Simulation summary

indium zinc oxide (amorphous, 5 In per 1 Zn), O atom (bonded to 3 In and 1 Zn at 2.05 to 2.34 Å), quenched structure 5, no defects by LAK on r²SCAN geometries (remark: such values missed their lab check; a learned potential made the glass) => quadrupole coupling C_Q of ¹⁷O 3.37 MHz
indium zinc oxide (amorphous, 1 In per 2 Zn), O atom (bonded to 2 In and 2 Zn at 2.02 to 2.08 Å), quenched structure 6, no defects by r²SCAN with semicore states (remark: such values missed their lab check; a learned potential made the glass) => quadrupole coupling C_Q of ¹⁷O 2.45 MHz
amorphous In-Ga oxide (In:Ga = 3:1), O atom (bonded to 3 In; to 4 In without the defect; 2.72 Å from the defect) at interstitial H (charge -1; as a hydroxyl; nearest metals Ga at 2.4 Å, In at 2.4 Å, In at 2.5 Å, In at 2.7 Å and In at 3.5 Å) by LAK on r²SCAN geometries (remark: such values missed their lab check; a learned potential made the glass; metals trap two of the electrons, and in HSE06 such forms are almost never as stable as charge +1; includes a lasting rearrangement of the glass) => quadrupole coupling C_Q of ¹⁷O 5.26 MHz
amorphous oxide with a metal composition of In:Ga:Zn = 4:1:1, O atom (bonded to 2 In and 1 Ga; 3.28 Å from the defect) at interstitial H (charge -1; as a hydroxyl; nearest metals Zn at 2.4 Å, In at 2.6 Å, In at 2.7 Å, In at 3.0 Å and In at 3.3 Å) by LAK on r²SCAN geometries (remark: such values missed their lab check; a learned potential made the glass; metals trap two of the electrons, and in HSE06 such forms are almost never as stable as charge +1; includes a lasting rearrangement of the glass) => quadrupole coupling C_Q of ¹⁷O 4.62 MHz
amorphous oxide with a metal composition of In:Ga:Zn = 5:1:3, O atom (bonded to 2 In and 2 Zn; 3.14 Å from the defect) at an O vacancy holding one H (charge +1; as H on metal; the missing O was bonded to 2 In and 2 Zn; nearest metals Zn at 1.9 Å, Zn at 2.0 Å, In at 2.2 Å, In at 2.4 Å and Ga at 3.3 Å) by LAK on r²SCAN geometries (remark: such values missed their lab check; a learned potential made the glass) => quadrupole coupling C_Q of ¹⁷O 2.37 MHz
amorphous oxide with a metal composition of In:Ga:Zn = 1:2:1, O atom (bonded to 4 In; 3.43 Å from the defect) at interstitial H (charge +1; as a hydroxyl; nearest metals Zn at 2.4 Å, Ga at 2.4 Å, In at 2.6 Å, In at 2.6 Å and In at 2.7 Å) by LAK on r²SCAN geometries (remark: such values missed their lab check; a learned potential made the glass) => quadrupole coupling C_Q of ¹⁷O -2.11 MHz
amorphous In-Zn oxide (In:Zn = 1:5), O atom (bonded to 2 In and 2 Zn; 2.65 Å from the defect) at an O vacancy (charge +2; the missing O was bonded to 1 In and 3 Zn; nearest metals Zn at 1.7 Å, Zn at 1.9 Å, Zn at 2.5 Å, In at 2.7 Å and Zn at 3.3 Å) by LAK on r²SCAN geometries (remark: such values missed their lab check; a learned potential made the glass; includes a lasting rearrangement of the glass) => quadrupole coupling C_Q of ¹⁷O 1.69 MHz
amorphous oxide with a metal composition of In:Ga:Zn = 2:1:1, O atom (bonded to 1 In and 2 Ga; 2.88 Å from the defect) at an O vacancy holding one H (charge -1; as H on metal; the missing O was bonded to 1 In, 1 Ga and 1 Zn; nearest metals Ga at 1.5 Å, In at 1.8 Å, Zn at 2.1 Å, In at 3.6 Å and In at 3.6 Å) by r²SCAN (remark: such values missed their lab check; a learned potential made the glass; it may ionize in a larger cell; metals trap two of the electrons, and in HSE06 such forms are almost never as stable as charge +1) => quadrupole coupling C_Q of ¹⁷O 5.16 MHz, field-gradient asymmetry η 0.40